First-principles data

Pb₂In₂O₅ (P4/mmm), keeping the Ba₂In₂O₅ lattice by MACE-MPA-0 (machine-learned potential) -> lowest zone-center optical phonon frequency (negative if imaginary) -171.2 1/cm
CaSiF6 (Fm-3m), on the lattice of CaTiF6 by r2SCAN meta-GGA -> lowest zone-center optical phonon frequency (negative if imaginary) 88.85 1/cm, mean clamped-ion dielectric constant 1.716, direction-averaged n(0) 1.310, n_e − n_o 0.000
BaLaNi₂P₂ (P3̄m1), keeping the BaLaNi₂As₂ lattice by HSE06 hybrid DFT -> lowest zone-center optical phonon frequency (negative if imaginary) 64.40 1/cm
Ti₃Ag (Pm3̄n), (001) in-plane biaxial strain of -3% by EAM (force field) -> lowest zone-center optical phonon frequency (negative if imaginary) 60.03 1/cm
K2NiF4-type Rb₂MgF₄ by vdW-DF3-opt2 -> lowest zone-center optical phonon frequency (negative if imaginary) 82.09 1/cm
In₄PAs₃ (Amm2) by DFT (PBEsol) -> lowest zone-center optical phonon frequency (negative if imaginary) 41.37 1/cm, average κ_L at 300 K 23.15 W/(m K), average lattice thermal conductivity of the isotopically pure crystal at 300 K 23.19 W/(m K)
MgZnHfO₄ (Imma) by DFT (PBEsol) -> lowest zone-center optical phonon frequency (negative if imaginary) 66.31 1/cm, mean clamped-ion dielectric constant 4.104, direction-averaged n(0) 2.026
NaHTe (P21/m) by DFT (PBEsol) (remark: doubtful: two programs disagree under PBEsol) -> lowest zone-center optical phonon frequency (negative if imaginary) -149.9 1/cm
ZnSnF6 (R-3) by r2SCAN meta-GGA -> lowest zone-center optical phonon frequency (negative if imaginary) 121.5 1/cm, mean clamped-ion dielectric constant 2.254, direction-averaged n(0) 1.501, n_e − n_o 0.013
Zr₂N₂Se (P6₃/mmc), (0001) in-plane biaxial strain of +1% by DFT (PBEsol) -> lowest zone-center optical phonon frequency (negative if imaginary) 73.78 1/cm
BaSb₂O₆ (barium metaantimonate) (P4/mmm), (001) in-plane biaxial strain of -1% by PET-OMAD-S (machine-learned potential) -> lowest zone-center optical phonon frequency (negative if imaginary) 101.8 1/cm
Ti₃Ir₂NiAl₃ (P6̄2m), (0001) in-plane biaxial strain of +4.5% by r2SCAN meta-GGA -> lowest zone-center optical phonon frequency (negative if imaginary) 83.86 1/cm